First-principles data

Formula & Symmetry & System & Method & Remark & Result \\
\hline
B1 HfC & - & fluorine at the carbon position, 3.7% F-doped & DFT-HSE06 & - & D(E) averaged from about 0.4 eV below to about 0.4 eV above EF 0.122 states/eV per atom \\
(11-20) Si4CGe3 surface & P3m1 & 7.4 Å slab & vdW-DF2 & - & electron affinity (EA) 4.6 eV \\
Ca2AuN & Cmcm & Bi substituting for Au, 25% Bi & DFT-r2SCAN & doubtful: the cells may differ in a second way, such as a distortion that only some of them made, so their differences needn't come from the stated change & lattice parameter a 3.509 Å; b lattice parameter 18.72 Å; lattice parameter c 5.006 Å; ⟨dNN⟩ (dopant site, 13-fold coordination) 3.381 Å \\
LaPtSn & P31m & Al substituting for Sn, 1 in 9 & DFT-r2SCAN & - & energy of substitution -0.1 eV \\
Ca2MgCu4Si3 & C222 & lanthanum at the calcium position, 1/6 substitution & HISS & - & D(E) averaged from about 0.4 eV below to about 0.4 eV above EF 0.316 states/eV per atom \\
RhSn2 & I4/mcm & chromium at the rhodium position, 1/8 substitution & DFT-HSE06 & doubtful & net spin magnetization integrated over the cell 2.992 Bohr magnetons \\
β-Ti3Au & - & lead at the titanium position, 1/24 substitution & MVS & - & D(E) averaged from about 0.4 eV below to about 0.4 eV above EF 1.035 states/eV per atom \\
Ba3SrNb2O9 & P-3m1 & scandium at the niobium position, 1/4 substitution & PBE0 & - & calculated energy gap between occupied and unoccupied states 2.448 eV; net spin magnetization integrated over the cell 2 Bohr magnetons; highest spin magnetic moment among all atomic sites 0.565 Bohr magnetons \\
NaAl2TaO6 & R-3 & - & DFT-PBEsol & - & bulk elastic modulus 146 GPa \\
Co2Al5 & P6_3/mmc & - & HISS & - & D(E) averaged from about 0.4 eV below to about 0.4 eV above EF 0.124 states/eV per atom \\
B1 CdO & - & - & AM05 & - & D(E) averaged from about 0.4 eV below to about 0.4 eV above EF 0.293 states/eV per atom \\
YAg7Al5 & C2 & neutral silver-on-aluminum antisite defect (site 3 of 3), 26-atom supercell, referenced to the pure elements & DFT-PBEsol & - & formation energy E_f 0.3 eV \\
(11-20) Ir2RhCo3 surface & P3m1 & 7.9 Å slab & DFT-r2SCAN & doubtful & surface energy 2.6 J/m^2 \\
RaSrCdSb2 & Cmc21 & (110) surface, 9.4 Å film & HISS & - & calculated minimum vertical band gap 1.388 eV \\
(110) MgPtCuIn surface & F-43m & 6.7 Å slab & HSEsol & - & workfunction 4.4 eV \\
(110) TaPd surface & P4/nmm & 11.6 Å slab & r2SCAN+SOC & - & D(E) averaged from about 0.2 eV below to about 0.2 eV above EF 0.706 states/eV per atom \\
AuSbS2 & P-1 & neutral sulfur-site vacancy (site 1 of 2), supercell of 32 atoms & r2SCAN+D3(BJ)-ATM & - & calculated width of the largest electronic gap close to EF 0.938 eV; calculated energy gap between occupied and unoccupied states 0.938 eV \\
Nb4V2Mo3 & P-3m1 & (11-20) surface, 4.5 Å film & DFT-PBEsol & - & surface energy 2.7 J/m^2 \\
CaCu3 & R-3m & hafnium at the calcium position, 1/8 substitution & PET-OMAD-S (machine-learned potential) & - & energy of substitution 1.1 eV \\
(001) HfPdAu2 surface & Pmmn & 20.0 Å slab & DFT-PBEsol & - & surface energy 1.6 J/m^2 \\
(001) In3BiSe surface & P2_1/m & 9.6 Å slab & DFT (LDA) & - & workfunction 4.3 eV \\
Nb3Ta & Fmmm & - & DFT-r2SCAN & - & lattice parameter a 6.618 Å; b lattice parameter 6.607 Å; lattice parameter c 13.18 Å; mass density 10.59 g/cm³; average nearest-neighbour interatomic distance 2.847 Å; average nearest-neighbor distance around Ta (CN = 8) 2.860 Å \\
(001) Sc6Ru5Sn surface & Immm & 13.5 Å slab & DFT-HSE06 & - & calculated bandgap energy 0.0 eV \\
AgSbSe3 & C2/m & neutral selenium-on-silver antisite defect, supercell of 30 atoms & DFT-r2SCAN & - & average outward movement of the atoms coordinating the defect site 0.052 Å; largest atomic shift in the host crystal 0.364 Å \\
Y2Ni4GeAs3 & P-4m2 & neutral Ni-on-As antisite (4-fold site), 30-atom cell & DFT-HSE06 & - & D(E) averaged from about 0.4 eV below to about 0.4 eV above EF 0.353 states/eV per atom \\
HfTi5N4 & P-1 & neutral Ti vacancy (site 2 of 3), 30-atom cell & DFT-r2SCAN & - & D(E) averaged from about 0.4 eV below to about 0.4 eV above EF 0.525 states/eV per atom \\
ScIrCoSn & F-43m & (110) surface, 6.7 Å film & r2SCAN+rVV10 & - & workfunction 4.2 eV \\
NbMoSe2Te2 & P-6m2 & iron at the niobium position, 1/4 substitution & rev-vdW-DF2 & - & energy of substitution 1.8 eV \\
LiF & Fm-3m & neutral Li interstitial, 32-atom cell & DFT-PBEsol & - & net spin magnetization integrated over the cell 1 Bohr magnetons; highest spin magnetic moment among all atomic sites 0.032 Bohr magnetons \\
(110) FeAlO4 surface & I4_1md & 8.7 Å slab & DFT-PBEsol & not the ground state & valence band maximum below the vacuum level 7.4 eV \\
(101) Ba4AsP surface & P4/mmm & 8.8 Å slab & MACE-MPA-0 (machine-learned potential) & - & surface energy 0.2 J/m^2 \\
Ta3NbV2C6 & P3m1 & - & DFT-r2SCAN & - & D(E) averaged from about 0.4 eV below to about 0.4 eV above EF 0.390 states/eV per atom \\